Computed values

Mg impurity in the coherent twin boundary (Σ3 [1-10](111) symmetric tilt) of FCC Cu, substituted for Cu, areal solute concentration 1.51 atoms/nm² / r²SCAN (remark: the solute's site lies off the boundary plane) / minimum Mg-Cu distance 2.58 Å / q_Bader(Mg solute) 1.59 e / normal expansion relative to the clean grain boundary 0.04 Å